Calculated properties

| Crystal | Space group | System | Functional | Calculated minimum vertical band gap [eV] |
|---|---|---|---|---|
| CCsN | #38 | (010) slab, 14.4 Å thin film | HSE06 | 6.260 |